First-principles data

Crystal, Space group, System, Theory, Surface energy σ [J m-2], observed
(111)-oriented W surface, Im3̄m, 7.3 Å film, PET-OMAD-S (machine-learned potential), 3.90, W (Im-3m): mean surface energy 2.9 J/m²
(010)-oriented In₄GaAlN₆ surface, Cm, 10.2 Å film, r2SCAN, 1.67, -